DFT results

Calculations on the neutral N self-interstitial in Ga7N2P3As2 [#1] (periodic cell with 28 atoms) with PBEsol0 yield a calculated largest spacing between adjacent energy levels near the Fermi level of 1.134 eV, a calculated gap between the highest occupied and lowest unoccupied levels of 1.134 eV, a net magnetic moment of the simulation cell (spin only) of 1 μB and a largest local magnetic moment (spin contribution) of 0.160 μB. Calculations on the (110) surface of CaPtP [P213] (8.7 Å film) with DFT (r2SCAN) yield a surface energy of 1.02 J m⁻². Calculations on Mg-site Ba (6-fold site) in Mg3Nb6O11 [#164] (sublattice concentration 1/6) with r2SCANh yield a calculated largest spacing between adjacent energy levels near the Fermi level of 1.418 eV and a calculated gap between the highest occupied and lowest unoccupied levels of 1.418 eV. With DFT (r2SCAN), we obtain for the (010) surface of ZrGe [Cmcm] (10.1 Å film) a ⟨d_NN⟩ of 2.739 Å, a height difference between the highest and lowest nuclei in the film of 7.709 Å and a minimum distance between any two atoms of 2.723 Å. Calculations on Ru-site Os in SrRu2O6 [#162] (sublattice concentration 1/6) with r2SCAN+rVV10 yield a net magnetic moment of the simulation cell (spin only) of 0.000 μB and a largest local magnetic moment (spin contribution) of 1.575 μB. Calculations on a (110) film of Ba2Pt3 (around 7 Å in thickness) with DFT (PBEsol) yield a work function φ of 3.03 eV. With DFT (PBEsol), we obtain for a (010)-oriented UCoGe surface [#62] (4.3-Å-thick slab) a work function φ of 4.30 eV. Calculations on a (100)-oriented ordered Cd0.8Zn0.2Te surface [#82] (5.1-Å-thick slab) with PET-OMAD-S (machine-learned potential) yield a surface energy of 0.40 J m⁻².